interstitial Co in amorphous Sc2O3, charge +2, mean over cells
functional: HSE06 on r²SCAN geometries
remark: not checked against measurements; a learned potential made the glass
barrier for 10 Å migration out of its deepest site: 1.88 eV

hydroxylated (0001) slab of wurtzite ZnO (bridging OH: 5.6 nm⁻²), O atom (bonded to C; 4.7 Å above the adsorbate-free surface's top heavy atom) of intact adsorbed Mo(CO)6, coverage 0.92 per nm²
functional: r²SCAN ΔSCF on r²SCAN+rVV10 geometries
remark: its lab check passed, but had no case like this; the slab has an unscreened polarization field; a bond of the surface opens
final-state contribution to the O 1s core-level shift relative to the substrate peak: 0.70 eV

oxidation of the Si-Ge linkage of the cluster SiH3-GeH3, modelling SiGe, by aqueous CH₃COOOH in the presence of HF, 3 further explicit waters, etchant at 1 mol/L, its parts already together, one-step oxidation
functional: ωB97M-V/SMD//B3LYP-D4
remark: this method missed its lab check; ωB97M-V's barriers for Ge and SiGe are far above those from measured etch rates
gas-phase electronic contribution to ΔG‡ at 25 °C: 91.8 kJ/mol
solvation contribution to the Gibbs free energy of activation (implicit solvent, 25 °C): -21.9 kJ/mol
zero-point component ΔE_ZPE of the Gibbs activation energy at 25 °C: -0.4 kJ/mol
ΔH‡_thermal (25 °C, excl. ZPE): 0.9 kJ/mol
entropic component of the activation free energy (−TΔS, 25 °C): 48.0 kJ/mol

cluster of 4 Pd atoms on α-cristobalite SiO2(101) terminated by 2.4 OSi(CH3)3 and 2.4 OH groups per square nanometer, lowest heaped or upright form
functional: r²SCAN+rVV10
remark: may include a change of the surface itself; an atom lies within the surface
r_min(Pd-Pd) within the cluster: 2.52 Å
shortest bond length to surface H: 2.02 Å
total Bader charge of the cluster: 0.05 e
sum of the Hirshfeld spin moments of the cluster atoms: 1.9 μB
cluster/support interaction energy with the isolated cluster kept at its adsorbed geometry (positive for attraction): 2.37 eV

amorphous In-Ga-Zn oxide (In:Ga:Zn = 2:3:1), O atom (neighbours In at 2.05 Å (which has 4 O), In at 2.08 Å (5 O), In at 2.11 Å (5 O)), defect-free, quenched sample 7, 1 eV broadening, energy scale calibrated to ZnO's measured peak
functional: r²SCAN with half a core hole
remark: such values missed their lab check; a learned potential made the glass
oxygen K-edge XAS onset (0.25 Mb cross-section threshold): 531.10 eV
normalized first moment of the O K-edge XAS spectrum over 528–548 eV: 538.48 eV
position of the 1st of 3 absorption peaks at the O K edge: 532.9 eV
O K-edge XAS peak position (peak 2 of 3): 536.7 eV
O K-edge absorption peak energy (3rd of 3 peaks): 538.5 eV

bare (0001)-oriented cobalt surface, O atom (in C11H10Co2O5; bonded to C; O-C 1.18 Å) of the adsorbed product of the step CCTBA → CO* + C11H10Co2O5* (CCTBA dissociates at its Co-C bond), coverage 1.19 per nm²
functional: r²SCAN+rVV10
remark: the product may have lower forms
vertical offset Δz from the highest non-H atom of the pre-adsorption surface: 2.5 Å

Al6Re in Cmcm, vacancy–nitrogen defect pair (V_Al–N_i), vacancy on the 8f Al site, in a hole beside the vacant site
functional: r2SCAN
remark: not checked against measurements; only metastable, as the same atoms are lower as a pair
E_f − E_f,min for N sites, Al-rich limit bounded by zero native defect formation energy: 1.83 eV
E_f − E_f,min for N sites, Re-rich limit bounded by zero native defect formation energy: 1.32 eV
formation energy above that of the most favorable N site, for chemical potentials at the middle of their allowed range: 1.54 eV

surface reaction WOF4(ads) + Si(CH3)3(ads) → WOF3(ads) + SiF(CH3)3(ads) on W(110)
functional: optB88-vdW//rev-vdW-DF2
remark: the same calculation in rev-vdW-DF2 missed its lab check; the path may rise further; a lower minimum lies just before the saddle; only an estimate, as no saddle converged; further bonds break past the saddle
transition-state energy relative to the separately adsorbed reactants: 1.12 eV

Ga-Zn-O in the amorphous phase (Ga:Zn at. ratio 2:1), O atom (bonded to 2 Ga and 2 Zn; 2.12 Å from the defect) at interstitial H (charge +1; as a hydroxyl; nearest metals Zn at 2.4 Å, Ga at 2.4 Å, Ga at 2.5 Å, Zn at 2.6 Å and Ga at 2.7 Å)
functional: r2SCAN
remark: not checked against measurements; a learned potential made the glass; without the cell's charged background, about 0.2 eV higher per unit of positive charge; with the core hole its sign may differ
ΔE_B(O 1s, initial state) with respect to the pristine-film O average: -0.18 eV
initial-state ΔBE(O 1s) vs. the same atom without the defect: 0.08 eV

O transfer from adsorbed HCHO to the surface, leaving adsorbed CH2, on Ir(111) already bearing 1.9 MeCp ligands per square nanometer, 1.61 nm² cell
functional: harmonic transition-state theory on optB88-vdW//rev-vdW-DF2
remark: the same calculation in rev-vdW-DF2 missed its lab check on clean surfaces' barriers; an adsorbed state may be short-lived
common logarithm of the rate constant of the back reaction in s⁻¹ per site, at 300 °C and unit coverages: 3.0

AlN (P63mc) with Sn on 1.39% of the Al sites (6.7×10²⁰ cm⁻³), periodic array of neutral dopants, at the undoped r2SCAN lattice, no spin-orbit coupling
functional: TASK on r²SCAN geometries
remark: not checked against measurements
calculated mean energy of the in-gap dopant band (majority spin, VBM = 0): 3.99 eV
calculated in-gap impurity band minimum above the VBM (majority spin): 3.93 eV
calculated upper limit of the majority-spin band of impurity gap states above the valence-band maximum (VBM): 4.02 eV
occupation of the spin-up (majority) impurity band in the bandgap: 100 %
percentage tin character of the dopant-induced in-gap band in the majority spin channel: 31 %
degree of localisation of the majority-spin in-gap impurity band on the atoms neighbouring Sn: 55 %

hydroxylated monoclinic HfO2(-111), with 2.3 terminal OH and 2.3 bridging OH per nm², one impact of a neutral 25 eV Ar atom, incident along the normal, on a line that passes 0.89 Å from O 1.8 Å below the top and 1.97 Å from O 1.3 Å below the top, slab at 0 K, at the moment of the greatest force on the projectile
functional: r²SCAN molecular dynamics
remark: one trajectory, not a mean
F_net on the projectile: 28.1 eV/Å
distance between the projectile and the nearest Hf atom: 1.84 Å
projectile depth below the topmost host atom (negative if above): 0.90 Å

rock-salt magnesium oxide, rhenium incorporated on the magnesium sublattice (Re_Mg), net spin 2 μB at charge +1 and 1 μB at charge 0
functional: HISS
remark: such values missed their lab check
vertical PL energy, conduction band electron captured by the defect at q = +1: 1.22 eV
vertical defect-to-conduction-band transition energy, initial charge 0: 3.77 eV
vertical optical emission energy, defect to valence band, charge 0 before capture: 4.04 eV
vertical photoionization energy for hole emission from charge state +1: 6.59 eV

Si3N4/Si(001), N vacancy (charge -1; 3.2 Å into the amorphous Si3N4 from the interface; nearest its centre are Si at 0.8 Å, Si at 1.7 Å and Si at 2.3 Å) in a stack
functional: PBEsol on HSE06 geometries
remark: atoms' shifts narrowly missed their lab check; one small model of the interface
initial-state contribution to the defect-induced N 1s binding-energy shift of an atom 2.7 Å from the defect's center: -0.10 eV
initial-state contribution to the defect-induced Si 2p binding-energy shift of an atom 2.8 Å from the defect's center: -0.41 eV
initial-state contribution to the defect-induced N 1s binding-energy shift of an atom 2.9 Å from the defect's center: -0.32 eV
defect-induced initial-state N 1s binding-energy shift for one atom 3.0 Å from the defect center (lower-valued of 2 site types at that distance): -0.43 eV
initial-state N 1s BE shift due to the defect for the atom with the higher of 2 distinct values 3.0 Å from its center: -0.12 eV
initial-state contribution to the defect-induced Si 2p binding-energy shift of an atom 3.0 Å from the defect's center: -0.22 eV

4H-SiC in P63mc, Cl on C's site next to interstitial F, 4H polytype, charge +1, spin 1/2, on the hexagonal site of C, about C1 symmetry, nucleus: F with 1 Si at 1.75 Å, part of the defect, 2.81 Å from the atom with the most spin
functional: r²SCAN on HSE06 geometries
net spin within the atom's Voronoi cell: 0.005 electrons

ordered Hf0.5Zr0.5O2 in Pc, silicon incorporated on the hafnium sublattice (Si_Hf), net spin 1 μB at charge +1 and 0 μB at charge 0
functional: HSE06
remark: it has rearranged away from the named sites; from an extrapolated curve; such barriers missed their lab check, and real ones can be far lower
Marcus barrier for electron capture in charge state +1: 1.65 eV

In-Zn-O in the amorphous phase (In:Zn at. ratio 5:1), O atom (neighbours In at 2.08 Å (which has 6 O), In at 2.09 Å (5 O), In at 2.17 Å (5 O); 2.35 Å from the defect) at interstitial H (charge -1; as H on metal; nearest metals Zn at 1.7 Å, In at 1.9 Å, In at 2.3 Å, In at 3.1 Å and In at 3.4 Å)
functional: r2SCAN
remark: such values missed their lab check; a learned potential made the glass; usually not the lowest form at this charge; the sign means little, as η is near 1
¹⁷O quadrupole coupling constant (C_Q): -2.67 MHz
quadrupolar asymmetry: 0.95

single Si vacancy in the near-interface region of Si2N2O on (001)-oriented Si, 9.0 Å into the Si from interface 2, at a site bonded to 4 Si
functional: HSE06
remark: one site in one model; this method missed its lab check
A_iso(29Si) of the atom with the highest spin population, q = +1: -246.4 MHz

Pd2Al3 in P-3m1, (01-12) cleavage, D513 structure, cut between atomic planes 1.93 Å apart, with Pd and Al outermost on both sides
functional: r2SCAN
remark: not checked against measurements; the indices depend on the axes' setting, which may be turned 180° about c from the usual one
work of cleavage into two relaxed (1×1) surfaces: 3.29 J/m²
unrelaxed cleavage energy (total for both faces): 3.41 J/m²
critical cleavage stress σ_c for rigid separation: 22.3 GPa
crack opening at the maximum of the traction–separation curve: 0.6 Å
rigid W_sep per broken bond: 0.50 eV

nitrided 4H-SiC/SiO2 stack with (0001) and (000-1) interfaces, C atom (bonded to 4 Si at 1.81 to 1.90 Å; 2.6 Å from the defect's centre; 4.0 Å into the 4H-SiC from the interface at the Si face (0001) of 4H-SiC) at interstitial H (charge +1; 2.0 Å into the 4H-SiC from the interface at the Si face (0001) of 4H-SiC) in a stack
functional: r²SCAN ΔSCF on HSE06 geometries
remark: atoms' shifts narrowly missed their lab check; one small model of the interface
ΔE_B(C 1s) relative to the mean E_B inside the 4H-SiC without the defect: 0.48 eV

Pd at the Σ11 (332)[1-10] STGB in bcc Mo, one solute atom per 0.93 nm²
functional: PBEsol
remark: the same calculation in r2SCAN missed its lab check
segregation energy at the most stable site, relative to a substitutional site in bulk Mo (negative = favorable segregation): -1.37 eV

clean β-Si3N4(0001) slab, C atom (bonded to 3 H and N; one of 4 alike) of intact adsorbed W(NtBu)2(NMe2)2, coverage 0.67 per nm²
functional: r²SCAN ΔSCF on r²SCAN+rVV10 geometries
remark: not checked against measurements; the surface is metastable, as it has a lower form; partly dissociated, with a bond stretched by over 18%
C 1s XPS binding-energy shift relative to the C with 3 H neighbours and one N neighbour in gas-phase W(NtBu)2(NMe2)2: 0.17 eV
initial-state part of the C 1s shift (relative to C bonded to 3 H and N in gaseous W(NtBu)2(NMe2)2): 1.32 eV
final-state (screening) part of the C 1s shift (relative to C bonded to 3 H and N in gaseous W(NtBu)2(NMe2)2): -1.15 eV

RhH(PF3)4(g) + 1/4 O2(g) → Rh(s) + 4 PF3(g) + 1/2 H2O(g)
functional: rev-vdW-DF2
remark: this method missed its lab check, putting depositions too far uphill
reaction energy without zero-point or thermal corrections: 0.68 eV
free energy change of the reaction at 200 °C, 1 bar of each gas: -1.92 eV
free energy change of the reaction at 300 °C, 1 bar of each gas: -2.43 eV
free energy change of the reaction at 400 °C, 1 bar of each gas: -2.92 eV

gas-phase silylation Sc(acac)3 + SiH4 → Sc(SiH3)(acac)2 + Hacac, Hacac: acetylacetone (enol), acac: acetylacetonate
functional: r²SCAN-D4//ωB97X-D3(BJ)
remark: not checked against measurements; the saddle lies below the separated products
Δ‡H at 298 K (singlet PES, referenced to separated reactants): 201.1 kJ/mol